Computed values

1. Sr₂P₆O₁₇ [P2₁]: HSE06 theoretical band gap 7.49 eV
2. AgGe₂AsS₆ [C2/c]: r2SCAN band gap pressure coefficient 36.2 meV/GPa, theoretical bandgap volume deformation potential αV -1.15 eV, theoretical derivative of the smallest direct gap with respect to ln V -0.02 eV, bulk modulus −V(∂P/∂V) 31.7 GPa
3. HfSc₃Rb₃S₈ [R-3m]: HSE06 theoretical band gap 2.50 eV
4. W₂La₃N₆ [I4/mmm]: r2SCAN bare conduction-electron plasma energy Ep 3.45 eV, smallest principal value of unscreened ħω_p 1.18 eV, lowest bulk plasmon energy 1.73 eV, width of the transparency window above the plasmon 0.00 eV, total solar absorptance of an opaque surface 58 %, VLT (10 nm film) 69 %
5. PmCaCsCl₆ [P-31c]: r2SCAN+rVV10 (remark: 4f levels left out) hull distance 66 meV per atom, crystal density 2.74 g cm⁻³
6. Nb2VGe2 [P4/mbm]: r2SCAN reflectance at 450 nm 49 %, reflectance at 550 nm 50 %, reflectance at 633 nm 55 %, reflectance at 650 nm 55 %
7. TaZrInO₆ [P-31c]: r2SCAN elastic stiffness constant C11 349 GPa, elastic stiffness constant C12 163 GPa, elastic stiffness constant C13 113 GPa, elastic stiffness constant C33 197 GPa, elastic stiffness constant C44 77.2 GPa, elastic stiffness constant C15 -3.5 GPa
8. W5Mo3 [P4/mmm]: r2SCAN (remark: metallic, and in good metals electrons carry most of the heat) electronic thermal conductivity from the Wiedemann–Franz law at 300 K 130 W/m·K, bulk/shear modulus ratio 2.03, longitudinal sound velocity 5.63 km s⁻¹, transverse sound velocity 3.07 km s⁻¹, average elastic wave velocity vm 3.43 km s⁻¹, Debye temperature (ΘD) 407 K, minimum lattice thermal conductivity κ_min 1.0 W/m·K
9. Cs₂O₂ [Immm]: GW (G₀W₀@r2SCAN) theoretical Eg (direct) 4.00 eV, QP weight at the VBM 0.74, QP weight at the CBM 0.85, theoretical band-gap energy (incl. SOC) 3.95 eV, theoretical direct band gap with SOC 4.00 eV
10. Al₂CaSiO₆ [C2]: r2SCAN shifted to the HSE06 gap index of refraction at 589 nm along a principal axis tilted 24° from a 1.69, refractive index at 589 nm for light polarized along b 1.70, refractive index at 589 nm at 40° to the c axis 1.72 [observed: Al2CaSiO6 (clinopyroxene, C2/c): refractive index 1.735 (at 589 nm, greatest principal value)]
11. In₃PtBa₂ [Cm]: r2SCAN elastic stiffness constant C44 23.8 GPa, elastic stiffness constant C55 14.7 GPa, elastic stiffness constant C66 19.5 GPa, elastic stiffness constant C15 -9.0 GPa, elastic stiffness constant C25 9.7 GPa, elastic stiffness constant C35 -6.5 GPa
12. CoNi15Ge4 [P4/mmm]: r2SCAN magnetic moment on the cobalt atom 2.14 μ_B
13. K₂AtCl [R-3m]: r2SCAN+rVV10 hull distance 26 meV per atom, crystal density 3.57 g cm⁻³, ΔEf with SOC -1.804 eV/atom
14. Al₁₂Mg₁₆Si [Cm]: r2SCAN 3p orbital population per Al atom (occupied states) 3.0, aluminum 3p band centre (filled states only, Fermi level at zero) -3.33 eV, 3p orbital population per Si atom (occupied states) 3.4, silicon 3p band centre (filled states only, Fermi level at zero) -3.36 eV
15. Ga₃Zn₄La [P4/mmm]: r2SCAN 5d orbital population per La atom (occupied states) 2.4, lanthanum 5d band centre (filled states only, Fermi level at zero) -2.37 eV, 4f orbital population per La atom (occupied states) 0.2, lanthanum 4f band centre (filled states only, Fermi level at zero) -1.49 eV, 3d orbital population per Zn atom (occupied states) 9.9, zinc 3d band centre (filled states only, Fermi level at zero) -7.51 eV
16. RbMnP3O9 [R3]: r2SCAN+U shifted to the HSE06 gap ordinary index no at 589 nm (E ⊥ c) 1.53, refractive index n in the crystallographic c direction at λ = 589 nm 1.51
17. Rb4Np3O10 [I4/mmm]: r2SCAN+U magnetic moment per atom 0.29 μ_B/atom
18. BaNbF6 [R-3m]: r2SCAN magnetic moment on the niobium atom 0.49 μ_B
19. AlTi₇ [Fm-3m]: r2SCAN heat of formation -0.06 eV/atom
20. MnTaP [P-62m]: r2SCAN volume-normalised absorption cross-section of a small spherical particle in water over 400–700 nm 12 μm²/μm³, volume-normalised absorption cross-section of a small spherical particle in water over 700–1350 nm 4.1 μm²/μm³
21. La₈GeTe₄S₃ [R-3m]: r2SCAN+rVV10 zz component of the Ge electric-field-gradient tensor in its principal axis system 0.61 ×10²¹ V/m², (Vxx − Vyy)/Vzz at the Ge site 0.00, Ge NQCC (absolute value) 2.89 MHz, highest-frequency Ge NQR line 0.481 MHz, zz component of the S electric-field-gradient tensor in its principal axis system 0.49 ×10²¹ V/m², (Vxx − Vyy)/Vzz at the S site 0.99
22. CoDy₆Te₂ [P-62m]: r2SCAN+rVV10 heat of formation -0.76 eV/atom
23. Pa3As4 [I-43d]: r2SCAN heat of formation -1.18 eV/atom
24. Sn₂ZnHo [P4/nmm]: r2SCAN bare conduction-electron plasma energy Ep 5.31 eV, smallest principal value of unscreened ħω_p 4.04 eV, lowest bulk plasmon energy 14.15 eV, total solar absorptance of an opaque surface 39 %, VLT (10 nm film) 17 %, hyperbolic window width 0.00 eV